First-principles data

formula	space group	theory	result
Ra4YbMn3O12	No. 166	r2SCAN+U	Js 0.041 T; spin polarization at the Fermi level 96 %
LiTl2V3F12	R-3m	r2SCAN+U	Js 0.26 T
Li2AgPuCl6	No. 146	r²SCAN	Js 0.25 T
BaCa2Zn	No. 99	r²SCAN	Js 0.001 T; spin polarization at the Fermi level -31 %
Sc4CBi2	No. 139	r²SCAN	Js 0.087 T; spin polarization at the Fermi level 25 %
Mg2Ru5GaSi2	No. 127	r²SCAN	Js 0.17 T; spin polarization at the Fermi level -35 %
MgMn4S8	No. 166	r²SCAN	Js 0.20 T; spin polarization at the Fermi level 7 %
CsK3U2Te6	No. 12	r2SCAN+rVV10	Js 0.099 T; spin polarization at the Fermi level 100 %
LaIrZnAl	R3m	r²SCAN	Js 0.031 T; spin polarization at the Fermi level -20 %
CrV2Te3Se	Cm	r²SCAN	Js 0.57 T; spin polarization at the Fermi level 95 %
Ba4GaSn3	No. 25	r²SCAN	Js 0.019 T; spin polarization at the Fermi level -44 %
MnCo2	No. 164	r²SCAN	Js 2.37 T; spin polarization at the Fermi level -50 %
Fe2Pd7Cu2	No. 12	r²SCAN	Js 0.63 T; spin polarization at the Fermi level -50 %
La4NiS7	No. 12	r²SCAN	Js 0.020 T; spin polarization at the Fermi level -56 %
C20H22N2NiO10S2	P-1	r2SCAN+rVV10	Js 0.042 T
TaFeNiAl	No. 216	r²SCAN	Js 0.44 T; spin polarization at the Fermi level 84 %
Ti5CuSn3	No. 193	r²SCAN	Js 0.17 T; spin polarization at the Fermi level -9 %
CrNi6Ir	No. 139	r²SCAN	Js 0.15 T; spin polarization at the Fermi level -76 %
C4H6N14Ni	P-1	r2SCAN+rVV10	Js 0.096 T
Cr5Rh	P4/mmm	r²SCAN	Js 0.46 T; spin polarization at the Fermi level 84 %
NaTlNbCl6	No. 163	r2SCAN+rVV10	Js 0.045 T
Mn4FeNi15	No. 123	r²SCAN	Js 1.45 T; spin polarization at the Fermi level -33 %
Na4Bi3MnSe8	No. 166	r2SCAN+rVV10	Js 0.12 T; spin polarization at the Fermi level 100 %
pyrochlore Mn2In2O7	-	r2SCAN+U	Js 0.61 T